Relaxed structures from a DFT study of Ti on Si's site at the Si core of the 30° Shockley partial in SiC (F-43m)

They can include metastable forms and reference structures, such as a clean host or a free molecule. Learned potentials proposed many of the starting structures, and made any amorphous part.

The defect in the perfect supercell (C288Si287Ti, charge +2), relaxed in r2SCAN:
576
Lattice="16.0065 -15.0911 0 16.0065 15.0911 0 0 0 12.3218" pbc="T T T"
C 16.007 -13.205 0
Si 17.785 -12.577 0
C 12.449 -10.689 0.001
C 17.783 -10.691 0
Si 14.227 -10.061 -0.001
Si 19.562 -10.063 -0.001
C 8.892 -8.174 0
C 14.226 -8.175 0
C 19.559 -8.177 0.001
Si 10.67 -7.546 -0.001
Si 16.005 -7.547 -0.001
Si 21.337 -7.548 0
C 10.67 -5.66 0
C 16.003 -5.661 0
C 21.323 -5.66 0.009
Si 7.115 -5.031 0
Si 12.449 -5.031 -0.001
Si 17.781 -5.032 0
Si 23.099 -5.032 0.009
C 7.115 -3.145 0
C 12.449 -3.146 0
C 17.783 -3.145 0
C 23.117 -3.143 0.002
C 28.46 -3.144 0.001
Si 3.559 -2.516 0
Si 8.893 -2.516 0
Si 14.228 -2.517 -0.001
Si 19.562 -2.516 0
Si 24.892 -2.495 0.009
C 3.558 -0.63 0.001
C 8.893 -0.631 0
C 14.228 -0.631 0
C 19.562 -0.629 0
C 24.892 -0.612 0.009
C 30.237 -0.628 0.001
Si 0.001 -0.001 0
Si 5.337 -0.001 0
Si 10.672 -0.002 -0.001
Si 16.006 -0.002 -0.001
Si 21.341 0 0
Si 26.677 0.005 0
C 5.335 1.884 0
C 10.672 1.883 0
C 16.007 1.884 0
C 21.341 1.887 0
C 26.677 1.89 0.001
Si 7.115 2.513 0
Si 12.451 2.511 -0.001
Si 17.785 2.514 -0.001
Si 23.12 2.518 0
Si 28.456 2.517 -0.001
C 7.113 4.398 0
C 12.451 4.396 0.001
C 17.785 4.4 0
C 23.119 4.403 0
Si 8.893 5.026 0
Si 14.229 5.028 0
Si 19.564 5.03 -0.001
Si 24.898 5.031 0
C 8.892 6.912 0.001
C 14.23 6.914 0.001
C 19.564 6.916 0
Si 10.679 7.526 0.011
Si 16.009 7.544 0
Si 21.343 7.546 0
C 16.011 9.431 0.001
C 21.343 9.431 0
Si 12.47 10.058 0.012
Si 17.788 10.06 0
C 17.787 11.946 0.001
Si 14.232 12.576 0.001
C 10.726 9.392 0.091
Si 15.117 -12.577 1.54
C 15.116 -10.691 1.541
C 20.452 -10.691 1.54
Si 11.559 -10.061 1.54
Si 16.894 -10.062 1.54
C 11.559 -8.175 1.541
C 16.893 -8.176 1.541
C 22.23 -8.175 1.54
Si 8.003 -7.545 1.54
Si 13.337 -7.546 1.54
Si 18.671 -7.547 1.54
C 8.003 -5.66 1.54
C 13.337 -5.661 1.54
C 18.666 -5.66 1.543
C 24.007 -5.66 1.542
Si 9.782 -5.031 1.54
Si 15.115 -5.032 1.54
Si 20.442 -5.031 1.544
C 4.448 -3.145 1.541
C 9.782 -3.145 1.54
C 15.116 -3.146 1.54
C 20.449 -3.144 1.542
C 25.787 -3.143 1.542
Si 6.226 -2.516 1.54
Si 11.56 -2.517 1.54
Si 16.895 -2.517 1.54
Si 22.228 -2.513 1.542
Si 27.567 -2.516 1.54
C 0.891 -0.629 1.541
C 6.226 -0.63 1.541
C 11.561 -0.631 1.54
C 16.895 -0.63 1.54
C 22.228 -0.627 1.542
C 27.566 -0.629 1.54
Si 2.669 -0.001 1.54
Si 8.004 -0.001 1.54
Si 13.339 -0.003 1.54
Si 18.674 -0.001 1.54
Si 24.006 0.009 1.545
Si 29.345 -0.001 1.54
C 2.668 1.886 1.541
C 8.004 1.884 1.541
C 13.34 1.882 1.54
C 18.674 1.886 1.54
C 24.006 1.893 1.543
C 29.345 1.886 1.54
Si 4.447 2.514 1.54
Si 9.783 2.512 1.54
Si 15.118 2.513 1.54
Si 20.452 2.515 1.54
Si 25.787 2.517 1.541
C 9.783 4.397 1.541
C 15.118 4.399 1.54
C 20.453 4.401 1.54
C 25.787 4.403 1.541
Si 6.225 5.029 1.539
Si 11.565 5.02 1.544
Si 16.897 5.029 1.54
Si 22.231 5.031 1.54
C 11.568 6.899 1.55
C 16.898 6.915 1.541
C 22.231 6.917 1.54
Si 8.003 7.545 1.54
Si 13.344 7.541 1.543
Si 18.676 7.545 1.54
C 18.677 9.431 1.541
Si 15.128 10.059 1.545
Si 20.455 10.06 1.54
C 15.121 11.946 1.542
Si 16.898 12.575 1.54
Si 25.79 -5.032 1.559
C 13.358 9.43 1.55
C 16.006 -13.206 3.081
Si 17.785 -12.577 3.08
C 12.448 -10.691 3.081
C 17.784 -10.691 3.081
Si 14.227 -10.062 3.08
Si 19.563 -10.062 3.08
C 8.892 -8.174 3.081
C 14.226 -8.176 3.081
C 19.562 -8.175 3.08
Si 10.67 -7.546 3.08
Si 16.004 -7.547 3.08
Si 21.341 -7.546 3.08
C 10.67 -5.66 3.081
C 16.002 -5.661 3.081
C 21.338 -5.659 3.081
Si 7.115 -5.031 3.08
Si 12.448 -5.032 3.08
Si 17.78 -5.031 3.081
Si 23.117 -5.03 3.081
C 7.115 -3.145 3.081
C 12.449 -3.146 3.08
C 17.782 -3.145 3.081
C 23.118 -3.144 3.081
C 28.457 -3.146 3.081
Si 3.559 -2.516 3.08
Si 8.893 -2.516 3.08
Si 14.227 -2.517 3.08
Si 19.561 -2.515 3.081
Si 24.897 -2.513 3.082
C 3.558 -0.629 3.081
C 8.893 -0.631 3.081
C 14.228 -0.632 3.08
C 19.561 -0.629 3.081
C 24.896 -0.627 3.082
C 30.235 -0.63 3.081
Si 0 -0.002 3.08
Si 5.337 -0.001 3.08
Si 10.672 -0.002 3.08
Si 16.006 -0.002 3.08
Si 21.34 0.001 3.081
Si 26.676 0 3.08
C 5.336 1.886 3.081
C 10.672 1.883 3.081
C 16.007 1.884 3.08
C 21.34 1.887 3.081
C 26.676 1.886 3.081
Si 7.115 2.514 3.08
Si 12.452 2.509 3.081
Si 17.785 2.514 3.08
Si 23.118 2.519 3.081
Si 28.455 2.514 3.08
C 7.114 4.401 3.081
C 12.453 4.393 3.083
C 17.786 4.4 3.08
C 23.119 4.404 3.082
Si 8.894 5.029 3.08
Si 14.231 5.026 3.081
Si 19.564 5.03 3.08
Si 24.898 5.031 3.08
C 8.893 6.915 3.08
C 14.232 6.913 3.082
C 19.565 6.916 3.081
Si 10.674 7.542 3.082
Si 16.01 7.543 3.081
Si 21.343 7.546 3.08
C 10.672 9.43 3.093
C 16.015 9.43 3.084
C 21.344 9.432 3.081
Si 12.454 10.058 3.083
Si 17.791 10.059 3.082
C 17.788 11.946 3.081
Si 14.229 12.574 3.08
Si 15.116 -12.577 4.62
C 15.116 -10.691 4.621
C 20.453 -10.69 4.621
Si 11.559 -10.061 4.62
Si 16.895 -10.062 4.62
C 11.559 -8.176 4.621
C 16.894 -8.176 4.621
C 22.231 -8.175 4.621
Si 8.003 -7.545 4.62
Si 13.337 -7.547 4.62
Si 18.673 -7.546 4.62
C 8.003 -5.66 4.621
C 13.336 -5.661 4.621
C 18.67 -5.66 4.621
C 24.008 -5.659 4.62
Si 9.782 -5.031 4.62
Si 15.114 -5.032 4.62
Si 20.45 -5.031 4.62
Si 25.788 -5.031 4.62
C 4.448 -3.144 4.621
C 9.782 -3.146 4.621
C 15.115 -3.146 4.621
C 20.45 -3.144 4.621
C 25.786 -3.144 4.621
Si 6.227 -2.516 4.62
Si 11.56 -2.517 4.62
Si 16.894 -2.516 4.62
Si 22.229 -2.515 4.62
Si 27.566 -2.517 4.62
C 0.89 -0.63 4.621
C 6.226 -0.63 4.621
C 11.561 -0.632 4.621
C 16.894 -0.63 4.621
C 22.229 -0.628 4.621
C 27.566 -0.63 4.621
Si 2.669 -0.001 4.62
Si 8.005 -0.001 4.62
Si 13.34 -0.004 4.62
Si 18.673 0 4.62
Si 24.008 0.002 4.62
Si 29.345 -0.002 4.62
C 2.668 1.885 4.621
C 8.004 1.885 4.621
C 13.341 1.88 4.621
C 18.673 1.886 4.621
C 24.007 1.888 4.621
C 29.344 1.885 4.621
Si 4.447 2.515 4.62
Si 9.784 2.513 4.62
Si 15.119 2.512 4.62
Si 20.452 2.516 4.62
Si 25.787 2.515 4.62
C 9.783 4.399 4.621
C 15.12 4.398 4.621
C 20.452 4.402 4.621
C 25.787 4.401 4.621
Si 6.226 5.03 4.62
Si 11.564 5.026 4.62
Si 16.898 5.028 4.62
Si 22.23 5.032 4.62
C 11.564 6.912 4.621
C 16.899 6.914 4.621
C 22.231 6.918 4.621
Si 8.004 7.545 4.62
Si 13.342 7.542 4.62
Si 18.677 7.544 4.62
C 13.344 9.428 4.621
C 18.68 9.431 4.621
Si 15.122 10.058 4.621
Si 20.456 10.06 4.62
C 15.119 11.945 4.621
Si 16.898 12.574 4.62
C 10.672 9.43 6.148
C 16.006 -13.206 6.161
Si 17.785 -12.577 6.16
C 12.448 -10.691 6.161
C 17.784 -10.691 6.161
Si 14.227 -10.062 6.16
Si 19.563 -10.062 6.16
C 8.892 -8.174 6.161
C 14.226 -8.176 6.161
C 19.562 -8.175 6.161
Si 10.67 -7.546 6.16
Si 16.004 -7.547 6.16
Si 21.341 -7.546 6.16
C 10.67 -5.66 6.161
C 16.002 -5.661 6.16
C 21.338 -5.659 6.16
Si 7.115 -5.031 6.161
Si 12.448 -5.032 6.16
Si 17.78 -5.032 6.159
Si 23.117 -5.03 6.159
C 7.115 -3.145 6.161
C 12.449 -3.146 6.161
C 17.782 -3.145 6.16
C 23.118 -3.144 6.16
C 28.456 -3.146 6.161
Si 3.559 -2.516 6.16
Si 8.894 -2.516 6.16
Si 14.227 -2.517 6.16
Si 19.561 -2.515 6.16
Si 24.897 -2.513 6.159
C 3.558 -0.63 6.161
C 8.893 -0.631 6.161
C 14.228 -0.632 6.161
C 19.561 -0.629 6.16
C 24.896 -0.627 6.16
C 30.234 -0.63 6.161
Si 0 -0.002 6.161
Si 5.337 -0.001 6.16
Si 10.672 -0.002 6.16
Si 16.006 -0.002 6.161
Si 21.34 0.001 6.16
Si 26.676 0 6.161
C 5.336 1.885 6.161
C 10.672 1.883 6.161
C 16.007 1.884 6.161
C 21.34 1.887 6.161
C 26.676 1.886 6.161
Si 7.115 2.514 6.16
Si 12.452 2.509 6.159
Si 17.785 2.514 6.161
Si 23.118 2.519 6.159
Si 28.455 2.514 6.16
C 7.114 4.4 6.161
C 12.453 4.393 6.158
C 17.786 4.4 6.162
C 23.119 4.404 6.16
Si 8.894 5.029 6.16
Si 14.231 5.026 6.16
Si 19.564 5.03 6.161
Si 24.898 5.031 6.16
C 8.893 6.915 6.161
C 14.232 6.912 6.16
C 19.565 6.916 6.162
Si 10.674 7.542 6.158
Si 16.011 7.543 6.16
Si 21.343 7.546 6.161
C 16.015 9.43 6.159
C 21.344 9.432 6.162
Si 12.453 10.058 6.159
Si 17.791 10.059 6.16
C 17.788 11.946 6.161
Si 14.229 12.574 6.161
Si 15.117 -12.577 7.701
C 15.116 -10.691 7.701
C 20.452 -10.691 7.701
Si 11.559 -10.061 7.7
Si 16.894 -10.062 7.7
C 11.559 -8.175 7.701
C 16.893 -8.176 7.701
C 22.23 -8.175 7.701
Si 8.003 -7.545 7.701
Si 13.337 -7.547 7.7
Si 18.671 -7.547 7.7
C 8.004 -5.66 7.702
C 13.337 -5.661 7.701
C 18.666 -5.661 7.698
C 24.007 -5.66 7.699
Si 9.782 -5.031 7.701
Si 15.115 -5.032 7.7
Si 20.442 -5.031 7.695
Si 25.789 -5.032 7.682
C 4.448 -3.145 7.702
C 9.782 -3.145 7.702
C 15.116 -3.146 7.701
C 20.448 -3.144 7.699
C 25.787 -3.143 7.699
Si 6.226 -2.516 7.701
Si 11.56 -2.517 7.701
Si 16.895 -2.517 7.7
Si 22.227 -2.514 7.699
Si 27.567 -2.516 7.701
C 0.891 -0.63 7.701
C 6.226 -0.63 7.701
C 11.561 -0.631 7.701
C 16.895 -0.63 7.702
C 22.228 -0.627 7.7
C 27.566 -0.629 7.702
Si 2.669 -0.001 7.701
Si 8.005 -0.001 7.7
Si 13.339 -0.003 7.701
Si 18.674 -0.001 7.701
Si 24.006 0.009 7.696
Si 29.345 -0.001 7.701
C 2.668 1.885 7.701
C 8.004 1.884 7.701
C 13.34 1.882 7.701
C 18.674 1.886 7.702
C 24.006 1.892 7.698
C 29.344 1.885 7.702
Si 4.447 2.514 7.701
Si 9.783 2.512 7.7
Si 15.118 2.513 7.701
Si 20.452 2.515 7.701
Si 25.787 2.517 7.7
C 9.783 4.397 7.7
C 15.118 4.399 7.702
C 20.453 4.401 7.702
C 25.787 4.403 7.701
Si 6.225 5.029 7.701
Si 11.565 5.019 7.696
Si 16.897 5.029 7.701
Si 22.231 5.031 7.701
C 11.568 6.898 7.692
C 16.898 6.915 7.702
C 22.231 6.917 7.702
Si 8.003 7.545 7.7
Si 13.344 7.541 7.698
Si 18.676 7.545 7.701
C 13.357 9.429 7.692
C 18.677 9.431 7.702
Si 15.128 10.059 7.697
Si 20.455 10.06 7.701
C 15.121 11.946 7.701
Si 16.898 12.575 7.7
C 16.007 -13.206 9.242
Si 17.785 -12.577 9.241
C 12.449 -10.689 9.241
C 17.783 -10.691 9.241
Si 14.227 -10.061 9.241
Si 19.561 -10.063 9.241
C 8.892 -8.174 9.242
C 14.226 -8.175 9.241
C 19.559 -8.177 9.241
Si 10.67 -7.546 9.241
Si 16.004 -7.547 9.241
Si 21.337 -7.549 9.24
C 10.67 -5.66 9.242
C 16.003 -5.661 9.241
C 21.322 -5.66 9.232
Si 7.115 -5.031 9.241
Si 12.449 -5.032 9.241
Si 17.781 -5.032 9.24
Si 23.099 -5.032 9.231
C 7.115 -3.145 9.242
C 12.449 -3.146 9.242
C 17.783 -3.145 9.241
C 23.116 -3.143 9.239
C 28.459 -3.144 9.241
Si 3.559 -2.516 9.241
Si 8.893 -2.516 9.241
Si 14.228 -2.517 9.241
Si 19.562 -2.516 9.24
Si 24.892 -2.496 9.231
C 3.558 -0.63 9.242
C 8.893 -0.631 9.242
C 14.228 -0.631 9.242
C 19.562 -0.629 9.241
C 24.892 -0.612 9.232
C 30.237 -0.628 9.242
Si 0.001 -0.001 9.241
Si 5.337 -0.001 9.241
Si 10.672 -0.002 9.241
Si 16.006 -0.002 9.241
Si 21.341 0 9.241
Si 26.677 0.005 9.24
C 5.335 1.884 9.242
C 10.672 1.883 9.242
C 16.007 1.884 9.242
C 21.341 1.887 9.242
C 26.677 1.889 9.241
Si 7.115 2.512 9.241
Si 12.451 2.511 9.241
Si 17.785 2.514 9.241
Si 23.119 2.518 9.24
Si 28.456 2.517 9.241
C 7.113 4.397 9.241
C 12.451 4.396 9.241
C 17.785 4.4 9.242
C 23.119 4.403 9.242
Si 8.893 5.026 9.24
Si 14.229 5.028 9.241
Si 19.564 5.03 9.241
Si 24.898 5.031 9.241
C 8.892 6.912 9.241
C 14.23 6.914 9.241
C 19.564 6.916 9.242
Si 10.679 7.526 9.229
Si 16.009 7.544 9.241
Si 21.343 7.545 9.241
C 10.726 9.392 9.15
C 16.011 9.431 9.241
C 21.343 9.431 9.242
Si 12.47 10.058 9.23
Si 17.788 10.06 9.241
C 17.787 11.946 9.242
Si 14.232 12.576 9.241
Si 15.119 -12.574 10.781
C 15.117 -10.689 10.782
C 20.448 -10.696 10.782
Si 11.559 -10.06 10.781
Si 16.895 -10.061 10.781
C 11.559 -8.175 10.782
C 16.893 -8.175 10.782
C 22.218 -8.191 10.781
Si 8.003 -7.545 10.781
Si 13.338 -7.546 10.781
Si 18.671 -7.547 10.781
C 8.003 -5.66 10.782
C 13.337 -5.661 10.782
C 18.669 -5.661 10.781
C 23.9 -5.699 10.781
Si 9.782 -5.031 10.781
Si 15.115 -5.032 10.781
Si 20.446 -5.032 10.781
Ti 25.787 -5.03 10.782
C 4.448 -3.145 10.782
C 9.782 -3.145 10.782
C 15.116 -3.146 10.782
C 20.451 -3.145 10.781
C 25.788 -3.029 10.782
Si 6.226 -2.516 10.781
Si 11.56 -2.517 10.781
Si 16.895 -2.517 10.781
Si 22.23 -2.515 10.781
Si 27.578 -2.497 10.782
C 0.89 -0.63 10.782
C 6.226 -0.63 10.782
C 11.561 -0.631 10.782
C 16.895 -0.63 10.782
C 22.23 -0.628 10.782
C 27.577 -0.613 10.782
Si 2.668 -0.002 10.781
Si 8.004 -0.001 10.781
Si 13.339 -0.003 10.781
Si 18.674 -0.001 10.781
Si 24.008 0.006 10.781
Si 29.351 0.007 10.781
C 2.667 1.883 10.782
C 8.004 1.884 10.782
C 13.34 1.883 10.782
C 18.674 1.885 10.782
C 24.008 1.89 10.782
C 29.348 1.891 10.782
Si 4.445 2.511 10.781
Si 9.783 2.512 10.781
Si 15.118 2.513 10.781
Si 20.453 2.515 10.781
Si 25.788 2.518 10.781
C 9.782 4.398 10.782
C 15.118 4.399 10.782
C 20.453 4.401 10.782
C 25.787 4.403 10.782
Si 6.219 5.021 10.781
Si 11.563 5.025 10.781
Si 16.896 5.029 10.781
Si 22.231 5.031 10.781
C 11.563 6.911 10.782
C 16.897 6.915 10.782
C 22.231 6.917 10.782
Si 7.989 7.527 10.781
Si 13.341 7.543 10.781
Si 18.676 7.545 10.781
C 13.344 9.43 10.782
C 18.677 9.431 10.782
Si 15.122 10.059 10.782
Si 20.455 10.06 10.781
C 15.12 11.946 10.782
Si 16.898 12.575 10.781
